Simulation summary

1. K2NiF4-type distrontium stannate (I4/mmm), V$_{O}^{0}$ center, 4c site (0, 0.5, 0), under O-rich conditions: r2SCAN defect formation energy without geometry optimisation 5.16 eV, net magnetic moment change Δμ 0.0 μB
2. ThTe (Pm-3m), (111) surface, ending in half a plane of Te over Th: r2SCAN+rVV10 scalar surface stress ½ Tr f (positive if tensile) 1.4 N/m